{"compound": "In2NiCo (110) surface", "space_group": "#123", "system": "6.5 Å slab", "method": "LDA", "remark": "doubtful", "DOS spin polarization near EF [%]": -8.73}
{"compound": "FeMn", "space_group": "#221", "method": "PBE", "DOS spin polarization near EF [%]": 51.57, "largest atomic spin magnetic moment [μB]": 1.559}